Computed values

According to r2SCAN+rVV10, a surface O atom (bonded to 3 In, and to Ga of the adsorbate; 0.4 Å below the adsorbate-free surface's top heavy atom) beside the adsorbed product of the step O-GaMe2* + H2O → O-GaMe(OH)* + CH4 (earlier: GaMe3 binds at O-H and loses Me as CH4) on hydroxylated bixbyite In2O3(111), with 3.4 bridging OH per nm² (coverage 0.56 per nm²) (remark: the product may have lower forms) has a shortest O–In bond of 2.17 Å, a largest bond length d(O–In) of 2.35 Å and an O(surface)-Ga(adsorbate) bond distance of 1.87 Å.